| Crystal | Symmetry | Case | Method | Remark | Conduction band minimum below the vacuum level [eV] |
|---|---|---|---|---|---|
| CrGe2LiO6 | C2/c | (001) surface plane, 10.2-Å-thick slab | DFT-HSE06 | - | 4.29 |
| thortveitite-type As2Ca2O7 | C2/m | (110) surface plane, 5.5-Å-thick slab | DFT-HSE06 | doubtful: the cells may differ in a second way, such as a distortion that only some of them made, so their differences needn't come from the stated change | 2.39 |
| As2O3 | C2 | two-dimensional (2D) nanosheet, thickness of 2 layers | rVV10 | - | 2.58 |
| Pd2SSe2Te | P21 | (100) surface plane, 6.1-Å-thick slab | DFT-HSE06 | doubtful: this k-mesh is coarse for a metal | 4.03 |
| MoN3Y | C2/c | (001) surface plane, 11.5-Å-thick slab | N12 | - | 3.95 |
| BeS2Zn | - | (11-20)-oriented slab, ≈7-Å-thick layer, film plane {110} in the underlying cubic frame | HSE03 | - | 2.91 |
| Hg2MgSSe2 | Cmc21 | (110) surface plane, 12.6-Å-thick slab | DFT-PBEsol | - | 4.54 |
| Br4Cl2HfIn2 | C2/m | (110) surface plane, 11.7-Å-thick slab | HISS | - | 3.28 |
| Ca2CdO3 | Immm | (001) surface plane, 15.0-Å-thick slab | r2SCAN+D3(BJ) | - | 1.57 |
| Cl3CrRb | C2/c | (100) surface plane, 12.0-Å-thick slab | DFT-r2SCAN | not the ground state | 2.84 |
| Cd2Hg2MgSe5 | I-4m2 | (100) surface plane, 8.6-Å-thick slab | rSCAN | - | 4.58 |
| GaPRb | C2/m | (010) surface plane, 7.9-Å-thick slab | DFT-HSE06 | - | 1.40 |
| BaAg2HfSe4 | I222 | (010) surface, 11.4 Å film | DFT-HSE06 | - | 3.89 |
| Al4AsGaSb4 | R3m | (11-20) surface plane, 6.4-Å-thick slab | vdW-DF3-opt2 | - | 4.94 |
| In2Sb4Te9 | Cm | two-dimensional (2D) nanosheet, 1-layer | HLE17 | doubtful | 5.60 |
| BGa4NP4 | Cm | (010) surface plane, 5.4-Å-thick slab | DFT-PBEsol | - | 5.06 |
| CdMg2Te3 | Cc | (010) surface plane, 20.5-Å-thick slab | DFT-PBEsol | - | 3.78 |
| ordered Mg0.5Zn0.5S | Pmn21 | (110) surface plane, 10.1-Å-thick slab | DFT-HSE06 | - | 2.97 |
| MoReSe6Ta | - | two-dimensional (2D) nanosheet | DFT-HSE06 | - | 4.00 |
| HfSe3TeTi | Pm | two-dimensional (2D) nanosheet, 1-layer | HISS | doubtful | 4.87 |
| Ag2GeS2Se | Cmc21 | (100) surface plane, 17.7-Å-thick slab | r2SCAN+D3(BJ) | - | 4.45 |
| Se5TeZn6 | P31m | (10-10) surface plane, 6.0-Å-thick slab | DFT (LDA) | - | 3.95 |
| beta-BiF3 | - | (100) surface plane, 9.8-Å-thick slab | DFT-r2SCAN | - | 2.75 |
| ilmenite O3SnZn | - | (10-11) surface plane, 8.7-Å-thick slab | vdW-DF-C09 | - | 5.34 |
| Hg4Se2Te3Zn | R3m | (11-20) surface plane, 4.4-Å-thick slab | HISS | - | 3.56 |
| Cd2Pb4Se5Te | P-3m1 | (10-10) surface plane, 11.0-Å-thick slab | rVV10 | - | 4.49 |
| F6InMoZn | P312 | (11-20) surface plane, 11.0-Å-thick slab | DFT-PBEsol | - | 3.69 |
| At2Br | C2 | two-dimensional (2D) nanosheet, 1-layer | HSE06+D3(BJ) | - | 4.62 |
| ThNF | R-3m | (10-10) surface, 4.6 Å film | DFT-r2SCAN | - | 2.42 |
| Cd3Hg2S4Se | I-4m2 | (100) surface plane, 6.3-Å-thick slab | HISS | - | 4.03 |
| AuBr6Cs2Mn | I4/mmm | (100) surface plane, 3.9-Å-thick slab | DFT-HSE06 | - | 5.12 |
| MgZn2SSe2 | P3m1 | (11-20) surface, 8.0 Å film | AM05 | - | 3.21 |